Computed values

## Ag4Au2TaNbSe7S in Pm
r2SCAN results
mean distance from S to its 4 nearest neighbours: 2.473 Å
mean distance from Se to its 4 nearest neighbours: 2.584 Å

## Co1 Mn2 Pt1 in P4/mmm, #123
PBEsol results
volume: 12 Å³/atom